DFT results

Crystal, Symmetry, System, Method, Remark, net magnetization [Bohr magnetons per atom]
Co1 Rh1, "R3̄m, No. 166", -, PBE, -, 1.04
Mn1 N2 Si1, "Cm, No. 8", uniaxially strained by -4.5% along [001], PBEsol, -, 0.00
RhCo4Ni2, R3m, +3% biaxial strain in the (0001) plane, PBE, -, 1.27
Mn3 O6 Sr1, "C2/m, No. 12", -, r2SCAN, -, 1.10
hexagonal FeTe, "P6₃/mmc, No. 194", uniaxially strained by -0.5% along [0001], r2SCAN, -, 1.05
B1 Fe1 V1, "Pmma, No. 51", -, PBE, -, 0.00
Al5 Co4 Ni1, "P4/m, No. 83", "biaxial ε_∥ = -2.4%, (001) plane", TPSS, -, 0.14
Fe4 Mn1, "I4/mmm, No. 139", "biaxial ε_∥ = +2%, (001) plane", WC, doubtful, 1.42